Simulation summary

crystal & case & functional & remark & result \\
\hline
bare W(110) & reaction Si2Cl6 → Si2Cl3* + Cl* + Cl* + Cl* (in which further bonds part too), 1.13 nm² cell & r2SCAN+rVV10 & - & Bader charge of the reacting Si atom at the transition state 2.15 e; Bader charge of the reacting Cl atom at the transition state -0.79 e \\
reaction Rh(cyclo[CCH2CH2CHCHCH2CH2CH])(EtCp)* → Rh(EtCp)* + cyclo[CCH2CH2CHCHCH2CH2CH]* on Rh(211) & - & r2SCAN+rVV10//rev-vdW-DF2 & this method puts whole depositions too far uphill; the slab's lower magnetic state isn't used & reaction energy (each species adsorbed separately) -1.64 eV \\
loss of one F atom from adsorbed CH3F to the Ir(211) surface, leaving CH3* and F* & - & harmonic transition-state theory on RPBE//rev-vdW-DF2 & - & log10 of the forward rate constant in s⁻¹ (200 °C) -1.8; log10 of the forward rate constant in s⁻¹ (300 °C) 0.6; log10 of the forward rate constant in s⁻¹ (400 °C) 2.3; log10 of the backward rate constant in s⁻¹ (300 °C, per site at unit coverages) -9.5; log10 of the reaction probability per collision from the gas (300 °C) -15.1 \\
SiCl2/Cu(111) & - & rev-vdW-DF2 & this method missed its lab check & adsorption energy (negative if bound) -1.87 eV; formation energy (against HCl(g), SiH4(g) and H2(g)) -2.07 eV \\
an O vacancy near the interface of amorphous Al2O3 on amorphous InGaZnO4 & 2.5 Å into the amorphous InGaZnO4 from interface 2, total charge +2, reaction: H in the O vacancy + H on a nearby anion → the vacancy + H2 & HISS + transition-state theory with a kT/h prefactor & one path at one site in one model; an end point may not be fully relaxed; the reactants have a lower arrangement; not checked against measurements & log10 of the zero-point-corrected forward rate per second (at 125 °C) 0.1; log10 of the zero-point-corrected forward rate per second (at 400 °C) 5.6 \\
one N2 molecule on free-standing graphene with a six-atom hole (one ring) whose 6 rim atoms each carry one H & at the transition state for passing through & r2SCAN+rVV10 & - & widening of the opening (mean in-plane move of the nearest atoms away from the guest) 0.10 Å; largest displacement of an atom of the sheet 1.11 Å; deformation energy of the sheet 0.66 eV; net spin moment 0.00 μB \\
electron-induced loss of a singly charged bromine cation from gas-phase OsBr4 leaving neutral OsBr3 and 2 free electrons & - & ωB97M-V//ωB97X-D3(BJ) & not checked against measurements; a ground state's spin is unsure & thermochemical threshold energy at 0 K 14.08 eV \\
Pd_2 cluster adsorbed on Mo(110) & lowest-lying isomer found, unreacted with the support & RPBE & the same calculation in r2SCAN+rVV10 missed its lab check; this method wrongly makes the bulk metal magnetic & energy per atom relative to the bulk metal -0.69 eV \\
O vacancy with added 2 F near the interface of SiO2 on the polar faces of GaN & 0.7 Å deep in a-SiO2 on Ga-face GaN (0001), interface 1 & r²SCAN & one site in one model; not checked against measurements & passivation reaction energy (negative if exothermic) exchanging atoms with F2 molecules (Fermi level at mid-gap of GaN) -9.52 eV; passivation reaction energy (negative if exothermic) from 2 HF, releasing H2 (Fermi level at mid-gap of GaN) -3.89 eV \\
an isolated pair of neutral Ti and Hg atoms & lowest electronic state found, head-on collision, by centre-of-mass energy & scalar-relativistic PBE0 & not checked against measurements & distance of closest approach (at 1 eV) 2.227 Å; distance of closest approach (at 3 eV) 2.012 Å; distance of closest approach (at 10 eV) 1.719 Å; distance of closest approach (at 30 eV) 1.430 Å; distance of closest approach (at 100 eV) 1.123 Å; distance of closest approach (at 300 eV) 0.876 Å \\
gas-phase reaction Sb(OiPr)3 → Sb(OiPr)2 + OiPr & - & PBE0-D3(BJ) & not checked against measurements & bond dissociation enthalpy at 298 K 309.0 kJ/mol; reaction entropy at 298 K and 1 bar 195 J/(mol K) \\
Zr on W's site beside O on Se's site in free-standing monolayer 2H-WSe2 & - & HSE06 & such sites, shapes and spins missed their lab check & Bader charge of the O atom (charge -1) -1.21 e; net spin moment (charge -2) 0.0 μB; distance from the Zr atom to its nearest neighbour, O (charge -2) 2.14 Å; Bader charge of the Zr atom (charge -2) 1.88 e; distance from the O atom to its nearest neighbour, W (charge -2) 2.04 Å; Bader charge of the O atom (charge -2) -1.21 e \\